Calculated properties

r2SCAN meta-GGA run on AlLiMgPt in F-43m finished: interband imaginary permittivity ε″ at 3 eV = 2.6, interband imaginary permittivity ε″ at 5 eV = 8.5
r2SCAN meta-GGA run on InZnZr in P63/mmc finished: Bader volume averaged over Zr sites = 17.1 Å^3, Bader volume averaged over Zn sites = 17.7 Å^3, Bader volume averaged over In sites = 23.5 Å^3
r2SCAN meta-GGA run on Ag2Cl4HNa in Fmm2 finished: EFG Vzz (H) = 0.46 ×10²¹ V/m², EFG asymmetry parameter η at the H site = 0.21, magnitude of e²qQ/h at the H site = 0.032 MHz, highest zero-field quadrupole resonance frequency of the H nuclei = 0.026 MHz
r2SCAN meta-GGA run on La2Ge2Si in C2/m finished: volume-specific absorption cross-section σ_abs/V of a small sphere in H₂O (400–700 nm) = 15 μm²/μm³, volume-specific absorption cross-section σ_abs/V of a small sphere in H₂O (700–1350 nm) = 5.3 μm²/μm³